| Compound | System | Theory | Remark | Mo 3d5/2 core-level binding energy relative to E_F (calibrated against one experimental peak) [eV] | Mo 3d5/2 BE shift from the substrate signal [eV] |
|---|---|---|---|---|---|
| bare Mo(110) surface | surface Mo atom (bonded to 10 Mo, and to Cl and Hf of the adsorbate; 0.1 Å above the adsorbate-free surface's top heavy atom; one of 4 alike) beside intact adsorbed HfCl4, at a coverage of 0.89/nm² | RPBE ΔSCF on r²SCAN+rVV10 geometries | its lab check passed, but had no case like this | 227.76 | -0.14 |